Formula, Space group, Case, Method, Remark, Result
Si, Fd-3m, "ordered alloy with Ge on 1 of 32 Si sites, neutral Si31Ge cell of symmetry I-43m, in tension along [111], other stresses relaxed", GGA-PBEsol, -, true tensile stress (at 15% tensile strain) 19.4 GPa; true tensile stress (at 17.5% tensile strain) 20.0 GPa; true tensile stress (at 20% tensile strain) 20.0 GPa; true tensile stress (at 22.5% tensile strain) 19.5 GPa
rock salt Ga0.75Sc0.25N with Y on 4.17% of the cation sites, -, "stress-free, one quasi-random Ga34Sc12Y2N48 cell", r2SCAN+rVV10, -, effective coordination number of N 5.9; mean bond length of N 2.154 Å
OH-terminated amorphous SiO2 (4.1 OH nm⁻²), -, "SnCl4 adsorbed, at a gas pressure of 10 Pa, in a 1.45 nm² simulation cell", transition-state theory on ωB97M-V//r2SCAN+rVV10, not checked against measurements; one patch of a glass that a learned potential made; the slab has a lower form, "log10 of the equilibrium fractional coverage by the intact molecule, ignoring reactions (250 °C) -6.0"
a-InGaZnO4 (cooling rate 3 K/ps), -, "Zn atom (neighbours O at 1.87, 1.87 and 2.08 Å; nearest metal Zn at 2.92 Å; 2.12 Å from the defect) at an O vacancy (charge +1; the missing O was bonded to 1 Ga and 2 Zn; nearest metals Ga at 1.8 Å, Zn at 2.1 Å, Zn at 2.1 Å, Zn at 3.2 Å and Zn at 3.5 Å)", LAK on r2SCAN geometries, not checked against measurements; a learned potential made the glass; the isotropic part lacks core polarization; this form is never the stable one in HSE06, isotropic ⁶⁷Zn hyperfine coupling -13.7 MHz; principal ⁶⁷Zn hyperfine value (smallest in size) -8.8 MHz; principal ⁶⁷Zn hyperfine value (middle in size) -12.7 MHz; principal ⁶⁷Zn hyperfine value (largest in size) -19.7 MHz
clean Mo(110), -, "band of the up-and-down vibration of H bonded to three Mo (mixed with the in-plane vibration of H bonded to three Mo; 2 modes per cell) at the reacting site after the step H2 → H* + H* (H2 dissociates at a bond to H), cell area 1.1 nm²", r2SCAN+rVV10, such values missed their lab check in r2SCAN+rVV10; the product may have lower forms, harmonic wavenumber (intensity-weighted mean) 1180 cm-1; harmonic wavenumber with D in place of H 835 cm-1
pristine MgO(100), -, "surface O atom (bonded to H and 5 Mg; donating 2 H bonds to O; 0.1 Å above the adsorbate-free surface's top heavy atom) beside reacted HCOOH (split into CHO2 (on Mg) and H (on O)), θ = 0.71 nm⁻²", HSE06 ΔSCF on r2SCAN+rVV10 geometries, other products may be lower, "core-level O 1s binding energy (from the vacuum level of the adsorbate-free surface, calibrated to one measured line) 536.23 eV; core-level O 1s binding-energy shift (relative to the substrate's own line) 2.54 eV"
OH-terminated amorphous Al2O3 (7.2 OH nm⁻²), -, "reaction O-H* + WF6 → O-WF5* + HF at a full inhibitor layer of acetic acid (bound by AcOH + OH* → C2H3O2* + H2O; 5.4 per nm²), 1.11 nm² supercell", r2SCAN+rVV10, not checked against measurements; one patch of a glass that a learned potential made; the reference layer relaxed to a lower form; the slab has a lower form, reaction energy (from the separated reactants to the separated products) 1.20 eV
appearance of Br⁺ from gaseous BClBr under electron impact (co-products: BCl + 2 e⁻), -, -, CCSD(T)//ωB97X-D3(BJ), not checked against measurements, thermochemical threshold energy at 0 K 14.19 eV
gaseous Mo(PH3)⁻, -, "sextet, anion of: (phosphine)molybdenum", ωB97M-V//ωB97X-D3(BJ), the ion is at best metastable, electronic energy of the octet relative to the sextet 0.50 eV
oxygen atom transfer between PtCl2(CO) and N2O to give PtOCl2(CO) and N2 in the gas phase, -, -, PBE0-D3(BJ)//ωB97X-D3(BJ), the same calculation in ωB97M-V missed its lab check on activation energies; strong spin-orbit coupling is left out, "transition-state enthalpy at 298 K (relative to the separated reactants, triplet path, step 2 of 2) 180.9 kJ/mol"
beta-Si3N4, P63/m, "Al on Si's site next to C on Si's site, charge 0, spin 1/2, about C1 symmetry", PBEsol on HSE06 geometries, -, net spin on all the Al atoms 0.00 electrons; net spin on all the C atoms 0.00 electrons; net spin on all the N atoms 0.97 electrons; net spin on all the Si atoms 0.03 electrons
cubic GaSb, F-43m, "intrinsic-type stacking fault on the (111) plane, εxx = εyy = +2%, with x and y in the plane", LDA on r2SCAN geometries, -, step in an electron's potential energy across the fault (going towards the cation face) -0.006 eV
rupture of the Si–Si bond in Si(SiH3)F2-SiH3 (a cluster representing silicon) by hydrolysis in aqueous medium with HF as promoter, -, "associative pathway, 3 additional explicit waters, etchant concentration 1 mol/L", ωB97M-V/SMD//B3LYP-D4, this method missed its lab check, electronic energy of the product complex relative to the separated reactants -142.7 kJ/mol
CCO on Ru(10-11), -, -, rev-vdW-DF2, -, net Bader charge on the adsorbate -0.56 e; work function change on adsorption (one adsorbate per 0.93 nm²) 0.07 eV; highest harmonic wavenumber of the adsorbate 2067 cm-1
YCuPb, P63mc, r2SCAN structure, LAK, -, "product ρλ of resistivity and mean free path (constant mean free path, along a) 65.6 ×10⁻¹⁶ Ω m²; product ρλ of resistivity and mean free path (constant mean free path, along c) 139 ×10⁻¹⁶ Ω m²; product ρλ of resistivity and mean free path (constant mean free path, from the conductivity's mean over directions) 79.7 ×10⁻¹⁶ Ω m²"
ScAl7N8, Cm, "P on Al's site, an ordered alloy, on the 2a site with 4 N neighbours at a mean 1.91 Å", HSE, -, highest stable charge 2 e